DFT results

Formula & Symmetry & Method & Average electron effective mass [m_0] \\
\hline
LuScP2O8 & I-4m2, #119 & GGA-PBEsol & 2.89 \\